Simulation summary

compound  space group  case  method  remark  result
α-cristobalite SiO2(101) with a single-silanol density of 4.9 nm⁻²  -  band of the bend of CH bonded to two C and Hf (the 2nd highest in wavenumber of 6 such; one mode per cell) at the reacting site after the step O-H* + HfCp(NMe2)3 → O-Hf(C5H5)(NMe2)2* + HNMe2, 1.6 nm² cell  DFT-PBEsol  such values missed their lab check in r2SCAN+rVV10; the product may have lower forms  harmonic wavenumber 1234 cm-1
bare Ge(100), with buckled dimers (p(2×2))  -  surface Ge atom (bonded to 3 Ge, and to O of the adsorbate; 0.5 Å below the adsorbate-free surface's top heavy atom) beside intact adsorbed MoO2Cl2, coverage 0.78 per nm²  PBEsol ΔSCF on r²SCAN+rVV10 geometries  its lab check passed, but had no case like this; a 3p hole stands in for the 3d one  core-level Ge 3d5/2 binding energy (from the vacuum level of the adsorbate-free surface, calibrated to one measured line) 34.17 eV; core-level Ge 3d5/2 binding-energy shift (relative to the substrate's own line) 0.35 eV
dissociative electron ionisation of an isolated SiOFBr molecule giving neutral SiOBr, F⁺ and 2 outgoing electrons  -  -  CCSD(T)//ωB97X-D3(BJ)  not checked against measurements  thermochemical threshold energy at 0 K 23.42 eV
Ir(111), with a quarter layer of O in fcc hollows (2×2)  -  N atom (bonded to O, and to Ir of the surface) of intact adsorbed NO, coverage 0.98 per nm²  r²SCAN ΔSCF on r²SCAN+rVV10 geometries  not checked against measurements  core-level N 1s binding-energy shift (relative to N bonded to 3 H in gaseous NH3, after adding the adsorbate-free surface's work function) 1.01 eV; initial-state part of the N 1s shift (relative to N bonded to 3 H in gaseous NH3, after adding the adsorbate-free surface's work function) 7.05 eV; final-state (screening) part of the N 1s shift (relative to N bonded to 3 H in gaseous NH3, after adding the adsorbate-free surface's work function) -6.04 eV
gaseous TiCp(NH2)  -  name: amido(cyclopentadienyl)titanium  ωB97M-V//ωB97X-D3(BJ)  -  ground-state spin multiplicity 3
slab model of the monoclinic ZrO2 (001) surface (P21/c, free-standing, 6 cation layers)  -  with 1 HF taken up on each face per 27 Å² cell  PBEsol on r²SCAN+rVV10 geometries  not checked against measurements; sensitive to the arrangement of H  magnitude of the difference between its faces' vacuum levels 0.00 eV
gaseous CH3OO  -  name: methylperoxyl radical  CCSD(T)//ωB97X-D3(BJ)  not checked against measurements  vertical ionization energy 10.60 eV; vertical electron affinity 0.57 eV; anion vertical detachment energy 1.43 eV
tetragonal Mo2N  I41/amd, #141  Al_Mo, rich limits set by the pure elements or spontaneous vacancies, ignoring other compounds  DFT-r2SCAN  not checked against measurements; the host's order may not be its lowest; the perfect host can distort, which makes this less sure; may not be converged with the cell's size  solution energy (Mo-rich, Al from bulk Al) -0.95 eV; solution energy (N-rich, Al from bulk Al) -0.97 eV
amorphous In-Ga-Zn oxide (In:Ga:Zn = 1:3:2)  -  12 O atoms (those within 4 Å of the defect) at an O vacancy (charge +2; the missing O was bonded to 1 In, 1 Ga and 1 Zn; nearest metals In at 2.2 Å, Ga at 2.5 Å, Zn at 2.7 Å, Zn at 3.0 Å and Ga at 3.8 Å)  DFT-r2SCAN  not checked against measurements; a learned potential made the glass; includes a lasting rearrangement of the glass; without the cell's charged background, about 0.2 eV higher per unit of positive charge  mean initial-state O 1s binding-energy shift (relative to the same atoms without the defect) -0.01 eV
electron-impact ion-pair formation from gas-phase NbF2Cl3 giving NbFCl3⁺ and F⁻  -  -  ωB97M-V//ωB97X-D3(BJ)  not checked against measurements  thermochemical threshold energy at 0 K 9.33 eV
gaseous As(O)H2  -  name: dihydridooxoarsenic  binary-encounter-Bethe (BEB) theory on Hartree-Fock orbitals with an ωB97M-V threshold  not checked against measurements; its ionization threshold is unsure  total electron-impact ionization cross section at 12 eV 0.266 Å²; total electron-impact ionization cross section at 15 eV 0.844 Å²; total electron-impact ionization cross section at 20 eV 2.02 Å²; total electron-impact ionization cross section at 30 eV 3.76 Å²; total electron-impact ionization cross section at 50 eV 5.15 Å²; total electron-impact ionization cross section at 70 eV 5.44 Å²
tetragonal Al3Zr  I4/mmm, #139  Al_Zr-V_Zr pair, D023 structure  DFT-r2SCAN  not checked against measurements; a lower path may exist  migration volume (in the basal plane) 3.5 Å³; Vineyard attempt frequency (in the basal plane) 200 THz; magnitude of the saddle's imaginary frequency (in the basal plane) 2.7 THz
zinc-blende InP  -  Zr_In, charge +1, no free-carrier scattering, 1e20 defects/cm³  HSE06 (partly with r²SCAN force constants) + T-matrix and Boltzmann transport  the same calculation in r2SCAN missed its lab check on dopants that give free carriers  lattice thermal conductivity at 300 K (with only the defect's mass change) 62.5 W/(m K)
amorphous SiBCN with 8% H (modelled as Si28B24N54C8H10)  -  reaction B-C + H2O → B-OH + H-C of one molecule with one B-C bond, at one 1.59 Å bond picked for a low transition state, with the attacked B bonded to 2 N and 1 C, and the leaving C to 3 B and 1 Si at angles of 99°, 116° and 126° to the bond, at the transition state  r²SCAN+rVV10  the glass is a bond-switching model  imaginary wavenumber with the rest of the glass held still 1312 cm-1; distance from the attacked B to the leaving C 1.86 Å; distance from the attacked B to the molecule's O 1.56 Å; distance from the molecule's O to the transferred H 1.19 Å; distance from the leaving C to the transferred H 1.43 Å
polar orthorhombic (Pca21) HfO2 with In on 6.25% of the cation sites and Nb on 6.25% of the cation sites  -  stress-free, one quasi-random Hf28In2Nb2O64 cell, single domain, axis 1 the long one and 3 along the polarization as counted from fluorite  r²SCAN+rVV10  not checked against measurements  elastic constant C44 95 GPa; elastic constant C55 94 GPa; elastic constant C66 135 GPa
bare Co(0001) surface  -  tetrakis(dimethylamido)hafnium adsorbed on a full inhibitor layer of ethanol (bound by EtOH → C2H5O* + ½ H2; 5.4 per nm²), 1.47 nm² cell  rev-vdW-DF2//r²SCAN+rVV10  not checked against measurements  molecular adsorption energy (negative if bound) -0.58 eV
polar orthorhombic (Pca21) HfO2 with Gd on 6.25% of the cation sites and F on 3.12% of the anion sites  -  stress-free, one quasi-random Hf30Gd2O62F2 cell, single domain, axis 1 the long one and 3 along the polarization as counted from fluorite  DFT-PBEsol  not checked against measurements  piezoelectric constant e33 -1.28 C/m²; piezoelectric constant e31 -1.50 C/m²; piezoelectric constant e32 -1.32 C/m²; piezoelectric constant e15 -0.22 C/m²; piezoelectric constant e24 0.69 C/m²
hexagonal TaN  P-6m2, #187  WC-type structure, under a constant hydrostatic pressure of 8 GPa, in tension along [2-1-10], other stresses relaxed, stress and strain counted from the hydrostatic state  DFT-r2SCAN  -  strain enthalpy (at 15% tensile strain) 345.3 meV/atom; strain enthalpy (at 17.5% tensile strain) 444.5 meV/atom; strain enthalpy (at 20% tensile strain) 548.4 meV/atom; strain enthalpy (at 22.5% tensile strain) 654.3 meV/atom; strain enthalpy (at 25% tensile strain) 759.5 meV/atom; strain enthalpy (at 26.2% tensile strain) 810.9 meV/atom
Si at the Σ9 (221)[1-10] symmetric tilt grain boundary in fcc Rh  -  one solute atom per 0.87 nm²  DFT-r2SCAN  only its sign was checked against measurements; the host has moments that may be an artifact  Rice-Wang change in the work of separation per solute atom (negative if embrittling) (solute at its most stable site on either fracture surface) -0.42 eV; change in the work of separation per area (solute at its most stable site on either fracture surface) -0.08 J/m²
the aqueous cleavage of the Si-N bond of Si(NH2)3-NHSi(CH3)3 (a cluster model of SiCN) by water  -  3 further explicit waters, in pure water, associative path  ωB97M-V/SMD//B3LYP-D4  this method missed its lab check; ωB97M-V's Si-N barriers are far below those from measured etch rates  gas-phase electronic part of the Gibbs energy barrier at 25 °C 38.7 kJ/mol; continuum solvation part of the Gibbs energy barrier at 25 °C -17.3 kJ/mol; zero-point part of the Gibbs energy barrier at 25 °C 10.1 kJ/mol; thermal enthalpy part of the Gibbs energy barrier at 25 °C -2.6 kJ/mol; entropic (-TΔS) part of the Gibbs energy barrier at 25 °C 49.5 kJ/mol
non-crystalline In-Zn oxide of metal composition In:Zn = 1:2  -  O atom (bonded to 1 In and 3 Zn; 3.72 Å from the defect) at an O vacancy (charge +2; the missing O was bonded to 3 In and 1 Zn; nearest metals In at 2.3 Å, Zn at 2.5 Å, In at 2.7 Å, In at 3.2 Å and In at 3.3 Å)  DFT-r2SCAN  such values missed their lab check; a learned potential made the glass; the sign means little, as η is near 1  quadrupole coupling C_Q of ¹⁷O 2.32 MHz; field-gradient asymmetry η 0.94
substrate-free brookite-type TiO2 film ((001) orientation, 6 cation layers)  -  indexed on a 9.2 × 5.4 × 5.1 Å cell, with 1 NH3 taken up on each face per 50 Å² cell  one-shot HSE06 on r²SCAN+rVV10 orbitals and geometries  not checked against measurements; sensitive to the arrangement of H; one-shot gaps come out too wide in this compound; the k-mesh can miss a band edge  electron affinity (from the bulk band edge, mean of both faces) 2.84 eV
Pca2₁ Hf0.5Zr0.5O2 with 12.5% Y on cation sites, compensated by vacancies on 3.12% of O sites  -  (001) film at 0% biaxial strain, one quasi-random Hf14Zr14Y4O62 cell, single domain, axis 1 the long one and 3 along the polarization as counted from fluorite  r²SCAN+rVV10  not checked against measurements  elastic constant C11 339 GPa; elastic constant C22 381 GPa; elastic constant C33 386 GPa; elastic constant C23 133 GPa; elastic constant C13 117 GPa; elastic constant C12 146 GPa
Si(100)-(2×1), with one H on each dimer atom  -  C atom (in C7H10Ru; bonded to 3 H and C) of the adsorbed product of the step Si-H* + Ru(EtCp)(dmpd) → Si-Ru(EtCp)* + Hdmpd (dmpd = 2,4-dimethylpentadienyl), coverage 0.85 per nm²  r²SCAN on r²SCAN+rVV10 geometries  the product may have lower forms  Bader charge of C (ground state) -0.04 e; Bader charge of C (with the core hole, counting its charge) -1.15 e; adsorbate's gain of Bader electrons with the core hole (which overstates the charge transfer) 0.17
Si dangling bond (backed by two N and one O) with added NH2 near the interface of Si4O5N2 on Si(001)  -  1.9 Å into the amorphous Si4O5N2 from interface 1  DFT-r2SCAN  one site in one model; this method missed its lab check  N-H bond length (charge state 0) 1.008 Å; harmonic N-H stretch wavenumber (charge state 0) 3610 cm-1; anharmonic N-H stretch wavenumber (charge state 0) 3470 cm-1; harmonic N-D stretch wavenumber (charge state 0) 2638 cm-1; anharmonic N-D stretch wavenumber (charge state 0) 2563 cm-1
surface step Ta(CH3)3Cl2* + H* ⟶ Ta(CH3)3Cl* + HCl* on Al3Ta(110) terminated by Al  -  -  optB88-vdW//rev-vdW-DF2  this method puts whole depositions too far uphill; an adsorbed state has a lower form, perhaps behind a barrier  reaction energy (each species adsorbed separately) -0.30 eV
cyclo[CCHCHCHCHCH]* → CHCHCHCHCHC* on Ni(111)  -  -  optB88-vdW//rev-vdW-DF2  the same calculation in rev-vdW-DF2 missed its lab check  activation barrier from the adsorbed reactant 0.72 eV
I in place of one Al atom 2.5 Å below the Al/Sc-terminated Al3Sc(111) surface  -  -  BEEF-vdW on rescaled rev-vdW-DF2 geometries  the same calculation in rev-vdW-DF2 missed its lab check on pure metals; metastable, as the impurity lies over 1 eV lower away from the site  substitution energy (I taken from gaseous HI minus ½ H2, Al returned to solid Al) 1.93 eV; segregation energy (from the like site 4.9 Å deep, negative if this site is favored) -0.44 eV
Σ13 (431)[-111] symmetric tilt grain boundary in CsCl-type RhAl  -  -  DFT-r2SCAN  not checked against measurements  grain boundary energy 1.542 J/m²; excess volume per area 0.35 Å
hexagonal VSi2  P6222, #180  unsupported (0001) film with a thickness of 0.63 nm, made, 3 atomic layers, 300 K, current along [11-20]  RPBE on rescaled r²SCAN geometries  not checked against measurements  ballistic conductance per width (Fermi level shifted by -0.2 eV) 3.47 G₀/nm; ballistic conductance per width (Fermi level shifted by -0.1 eV) 2.25 G₀/nm; ballistic conductance per width (Fermi level shifted by +0.1 eV) 2.90 G₀/nm; ballistic conductance per width (Fermi level shifted by +0.2 eV) 4.47 G₀/nm
a-HfO2 with OH coverage of 6.7 nm⁻²  -  N atom (in C8H25HfN4; bonded to H, 2 C and Hf; donating an H bond to O) of reacted Hf(NMe2)4 (turned into C8H25HfN4 (with H from the slab, on Hf and O)), coverage 0.84 per nm²  r²SCAN on r²SCAN+rVV10 geometries  one small patch, and a learned potential made the glass; other products may be lower  Bader charge of N (ground state) -1.23 e; Bader charge of N (with the core hole, counting its charge) -1.21 e; adsorbate's gain of Bader electrons with the core hole (which overstates the charge transfer) 0.12
the aqueous equilibrium [In(C2H7NO)(H2O)4]³⁺ ⇌ [In(C2H7NO)(OH)(H2O)3]²⁺ + H⁺  -  ligand, in any protonation state: ethanolamine  DLPNO-CCSD(T)/CBS//B3LYP-D4 plus ωB97M-V/SMD solvation with no outer waters and a literature proton hydration energy  the same calculation in ωB97M-V/SMD missed its lab check; the method's mean absolute error on like measurements is 4.4 log units  pKa at 25 °C 0.0